Simulation summary

The recoil ejection of O from the surface of initially bare cubic TaN(100), then modified (added O: 10.4 per nm²) (kick along the outward normal to the O atom, which has 2 O-Ta bonds to the surface and is outermost, 0.77 nm² cell at 0 K, one trajectory after a recoil of 9.677 eV) was studied in r²SCAN molecular dynamics, where its O restoring force (t = 5.14 fs) equals 5.76 eV/Å, its O restoring force (t = 11.28 fs) equals 5.98 eV/Å, its O restoring force (t = 19.58 fs) equals 2.84 eV/Å, its O restoring force (t = 30.57 fs) equals 1.41 eV/Å, its O restoring force (t = 44.23 fs) equals 0.68 eV/Å and its O restoring force (t = 60.1 fs) equals 0.25 eV/Å. Within r²SCAN molecular dynamics, the recoil ejection of O from the surface of fluorinated rutile SnO2(110), with 4.7 terminal F and 4.7 bridging F per nm² (kick along the outward normal to the O atom, which has 3 O-Sn bonds to the surface and lies 2.02 Å below the highest atom, 1.29 nm² cell at 0 K, one trajectory after a recoil of 9.171 eV) is found to have an O restoring force (t = 71.14 fs) of 0.16 eV/Å.